{"formula": "Al6AgTi", "sg": "P4/mmm", "case": "constrained to the TiCuAl6 lattice", "xc": "HSE06", "electronic density of states near the Fermi level (within about 0.2 eV) [states/eV per atom]": 0.463}
{"formula": "GaAl3In2Zn2Sr2", "sg": "C2", "xc": "r²SCAN+rVV10", "electronic density of states near the Fermi level (within about 0.2 eV) [states/eV per atom]": 0.248}
{"formula": "Nb6MoW3", "sg": "Amm2", "xc": "HSE06", "electronic density of states near the Fermi level (within about 0.2 eV) [states/eV per atom]": 0.691}
{"formula": "Hf4GeC2S", "sg": "P-6m2", "xc": "rMS-RPBEl", "electronic density of states near the Fermi level (within about 0.2 eV) [states/eV per atom]": 0.325}